{"compound": "La2Pd2O5", "space_group": "P42/m", "method": "PBEsol+DMFT", "largest lasting magnetic moment of any d shell in the paramagnetic regime [μB]": 0.000, "largest instantaneous d-electron local moment [μB]": 0.872}